First-principles data

We ran PBEsol+U on trigonal triuranium octaoxide (P-31m) and found that its net magnetization is 0.18 Bohr magnetons per atom.